| Formula | Symmetry | Theory | Surface energy [J/m2] |
|---|---|---|---|
| beta-trilithium nitride (0001) surface | P63/mmc, #194 | r2SCAN meta-GGA | 0.8 |